| crystal | symmetry | system | theory | remark | N(E) within ~0.4 eV of E_F [states/eV per atom] |
|---|---|---|---|---|---|
| Ga3BN2As2 | P1 | - | DFT (PBEsol) | doubtful: it relaxed to a cell whose proportions differ from the given one's by over 8% | 0.077 |
| Ba-Sr-Pd-Sn compound Ba2SrPd4Sn3 | P-4m2 | neutral Ba vacancy defect, periodic cell with 30 atoms | DFT (PBEsol) | - | 0.570 |
| hafnium titanium nitride (Hf3TiN4) | Cmmm | Zr replacing Hf (site 2 of 2), 16.7% Zr doping | DFT (PBEsol) | - | 0.342 |
| Pt-Ag-Sn compound Pt2AgSn4 | R-3m | Al replacing Sn (4-fold site), 1 of 16 replaced | r2SCAN+SOC | - | 0.337 |